A surface O atom (bonded to 2 Si; 0.1 Å below the surface's top heavy atom; one of 21 alike) of bare α-quartz SiO2(0001), closed by siloxane bridges was studied in r2SCAN+rVV10, where its shortest bond length O-Si equals 1.60 Å and its longest bond length O-Si equals 1.61 Å. the gas-phase dissociative electron attachment e⁻ + NHCl → NCl⁻ + H was studied in B2GP-PLYP-D3(BJ)//ωB97X-D3(BJ) (remark: not checked against measurements), where its thermochemical threshold energy at 0 K equals 2.59 eV. The V_O–V_Sn center in tetragonal rutile SnO₂ (in its lowest form at each charge) was studied in r²SCAN (remark: not checked against measurements), where its transition level above valence band (-1/-2) equals 1.04 eV, its pressure coefficient of the transition level's height above the valence band (-1/-2) equals 7 meV/GPa and its pressure coefficient of the transition level's depth below the conduction band (-1/-2) equals 47 meV/GPa. Within r²SCAN, an O atom (bonded to 1 In and 2 Ga; 3.19 Å from the defect) at interstitial H (charge +1; as a hydroxyl; nearest metals Ga at 2.4 Å, Ga at 2.6 Å, In at 2.7 Å, In at 2.8 Å and In at 2.8 Å) in glassy InGaZnO₄ (remark: such values missed their lab check; a learned potential made the glass; the sign means little, as η is near 1) is found to have a quadrupole coupling C_Q of ¹⁷O of -3.97 MHz and a field-gradient asymmetry η of 0.91. the gas-phase dissociative electron attachment e⁻ + CuF(OH) → CuF + OH⁻ was studied in CCSD(T)//ωB97X-D3(BJ) (remark: not checked against measurements), where its thermochemical threshold energy at 0 K equals 1.02 eV. RuO₂ on CO/Ru(0001) at a precoverage of 3.9 CO/nm² (1.02 nm² cell) was studied in r2SCAN+rVV10//rev-vdW-DF2 (remark: the same calculation in rev-vdW-DF2 missed its lab check on clean surfaces), where its adsorption energy (negative if bound) equals -5.20 eV and its change in adsorption energy from the clean surface (positive if weaker) equals 0.30 eV. P_S in 2H-MoS₂ (2H polytype, at the measured lattice, charge -1, atom: Mo with 5 S at 2.39 to 2.41 Å and 1 P at 2.44 Å, 2.4 Å from the defect) was studied in PBEsol ΔSCF on r2SCAN geometries (remark: such values missed their lab check, which had only other elements), where its core-level Mo 3d binding-energy shift (relative to the perfect crystal) equals -0.68 eV. the solution-phase equilibrium [Ru(NO₃)(H₂O)₅]⁺ ⇄ [Ru(NO₃)(OH)(H₂O)₄] + H⁺ (solvent: water) (ligand, in any protonation state: nitrate) was studied in r2SCAN-D4/SMD//B3LYP-D4 with 12 explicit outer waters (remark: the same calculation in ωB97M-V/SMD missed its lab check; the method's mean absolute error on like measurements is 2.6 log units), where its pKa at 25 °C equals 6.7. a freestanding (001)-oriented HfO₂ thin film 3 cation layers thick, cut from the ferroelectric orthorhombic Pca2_1 phase (polar axis c, bare) was studied in r2SCAN+rVV10 (remark: not checked against measurements; it may have no barrier to the lower form; only metastable; the k-mesh can miss a band edge), where its ionisation energy (polarization's positive face) equals 4.60 eV, its ionisation energy (polarization's negative face) equals 7.22 eV, its electron affinity (polarization's positive face) equals 2.39 eV, its electron affinity (polarization's negative face) equals 5.02 eV and its computed band gap (counting any surface states) equals 2.20 eV. Within r2SCAN+rVV10, the initially bare (100) surface of MgO after replacing 2.8 O per nm² with 2 Cl each (1.41 nm² cell) (remark: a rebuilt layer, which a real surface needn't reach) is found to have a mean Bader charge before the modification (lifted surface Mg bonded to 3 Cl of the added atoms) of 1.74 e and a mean Bader charge after the modification (lifted surface Mg bonded to 3 Cl of the added atoms) of 1.72 e. Within HSE06 on r2SCAN geometries, an H atom (neighbours Zn at 1.64 Å (which has 3 O), In at 1.95 Å (5 O); nearest O at 2.35 and 2.77 Å) at an O vacancy holding one H (charge -1; as H on metal; the missing O was bonded to 3 In and 1 Zn; nearest metals Ga at 1.7 Å, In at 1.7 Å, In at 2.5 Å, In at 2.9 Å and Zn at 3.2 Å) in amorphous 4:1:1 indium-gallium-zinc oxide (remark: such values missed their lab check, which had only other elements; a learned potential made the glass; metals trap two of the electrons, and in HSE06 such forms are almost never as stable as charge +1) is found to have a quadrupole coupling C_Q of ²H of 0.070 MHz and a field-gradient asymmetry η of 0.18. a Si₂Ge≡Si• defect at a HfO₂/SiO₂ dielectric on Si₀.₇₅Ge₀.₂₅(001) pseudomorphic to Si (0.4 Å into the Si0.75Ge0.25 from interface 1, the upper (001) face of Si0.75Ge0.25 against SiO2, total charge 0, reaction: Si• + H2O → Si-OH + H) was studied in r2SCAN+rVV10 + transition-state theory with a kT/h prefactor (remark: one path at one site in one model; the released atom ends up bonded, not free; an end point may not be fully relaxed; the start differs between HSE06 and r2SCAN; not checked against measurements), where its log10 of the zero-point-corrected forward rate per second (at 125 °C) equals 4.7 and its log10 of the zero-point-corrected forward rate per second (at 400 °C) equals 8.3.